DFT-r2SCAN gives Na4V2O7 in C2 a theoretical density of 2.59 g/cm³, an E_hull (compound itself excluded from the hull) of 45 meV atom⁻¹ and a cohesive energy (E_coh) of 4.94 eV/atom. VASP (PBEsol with hybrid band edges) gives Si, doped with 10^17 cm⁻³ Ga, grown at 1200 °C a base-10 logarithm of the compensating charge per cubic centimeter of 12.98. DFT-r2SCAN predicts that rhombohedral Ca3Ni7In2 in R3m, No. 160 has a magnetic moment per atom of 0.00 μ_B/atom. r2SCAN+rVV10 predicts that Ba2Ca(O2)3 in Immm has an average volume per atom of 14.8 Å³/atom. r2SCAN+rVV10 gives orthorhombic Th2Al2C3 in Pnnm, No. 58 a magnetic moment per atom of 0.00 μ_B/atom. HSE (32% exact exchange) gives Se-doped Al26Ga22N48 a formation energy relative to the unstrained binary compounds of 11 meV per cation. DFT-r2SCAN gives NaAlGe3O8 in Cm a theoretical density of 4.92 g/cm³, an E_hull (compound itself excluded from the hull) of 12 meV atom⁻¹ and a cohesive energy (E_coh) of 5.14 eV/atom. DFT-r2SCAN gives Tb5Ni2Sb in I4/mcm a ΔHf of -0.58 eV/atom. DFT-r2SCAN gives monoclinic CaAl2ThO6 in P21/m, No. 11 a theoretical density of 6.67 g/cm³ and a cohesive energy (E_coh) of 6.78 eV/atom. DFT-r2SCAN gives hexagonal NdPtSb in P63/mmc, No. 194 (remark: 4f levels left out) a computed energy gap of 0.00 eV. r2SCAN+rVV10 predicts that NaLaSiSe4 in P21 has an average volume per atom of 26.6 Å³/atom. DFT-PBE gives Ta3Nb2Sb4 in Cm a magnetic moment per atom of 0.00 μ_B/atom. DFT-r2SCAN gives monoclinic Ta2N3F in C2/m, No. 12 a theoretical density of 8.46 g/cm³ and a cohesive energy (E_coh) of 6.88 eV/atom. r2SCAN+rVV10 predicts that cubic NaBaH3 in Pm-3m, No. 221 has a magnetic moment per atom of 0.00 μ_B/atom. r2SCAN+rVV10 gives monoclinic scandium oxyfluoride a theoretical density of 3.90 g/cm³, an E_hull (compound itself excluded from the hull) of -23 meV atom⁻¹ and a cohesive energy (E_coh) of 6.78 eV/atom. DFT-r2SCAN gives orthorhombic bismuth orthoborate in Pna21, No. 33 a ΔHf of -1.95 eV/atom. DFT-r2SCAN gives NiRh2Sb3Te3 in P21/c an average volume per atom of 22.9 Å³/atom. r2SCAN+rVV10 predicts that GdHBr in R-3m has a theoretical density of 6.33 g/cm³, an E_hull (compound itself excluded from the hull) of -49 meV atom⁻¹, a cohesive energy (E_coh) of 4.12 eV/atom and a density of states at the Fermi energy of 0.11 per eV per atom. DFT-r2SCAN gives orthorhombic Zr5Al2Si in Cmcm, No. 63 a magnetic moment per atom of 0.00 μ_B/atom. VASP (PBEsol) predicts that 10^17.7 cm⁻³ Na-doped SnSe from growth at 360 °C and anion share 1 (remark: an upper limit) has a base-10 logarithm of the compensating charge per cubic centimeter of 12. r2SCAN+rVV10 predicts that La2Rh3Bi in R-3m has a ΔHf of -0.68 eV/atom. DFT-HSE06 gives wurtzite-derived Zn3MoN4 a computed direct band gap of 3.56 eV. DFT-PBE gives a (10-10) slab of hexagonal CuZn3Te4 in P63mc, No. 186 a work function of 5.43 eV. DFT-r2SCAN gives sodium chloride a r2SCAN-calculated ε_inf of 2.41. In experiments on it, the electronic permittivity is 2.25 (table mostly at 300 K).